Calculations on the gas-phase reaction Rh(EtCp)(cod) → Rh(CH3)(cod) + cyclo[C(CH2)CHCHCHCH] (cod: 1,5-cyclooctadiene) with rev-vdW-DF2//PBE0-D3(BJ) (remark: not checked against measurements) yield a 298 K enthalpy of reaction of 292.9 kJ mol⁻¹.
Calculations on CO2 on the (10-11) surface of ruthenium with detailed balance with unit sticking on r²SCAN+rVV10//rev-vdW-DF2 (remark: the same calculation in rev-vdW-DF2 missed its lab check on binding energies) yield a log10(k_des/s⁻¹) at 200 °C of 4.4, a log10(k_des/s⁻¹) at 300 °C of 6.5 and a log10(k_des/s⁻¹) at 400 °C of 8.0.